First-principles data

As on Ga's site in zinc-blende GaAs (space group F-43m) (in its lowest form at each charge) was studied in HSE06, where its (+/0) charge transition level above the VBM equals 0.81 eV, its rate of change with pressure of E$_T$ − E$_V$ for the (+1/0) level equals 17 meV/GPa and its pressure coefficient of the (+1/0) transition level relative to the conduction band, as depth below the CBM equals 100 meV/GPa.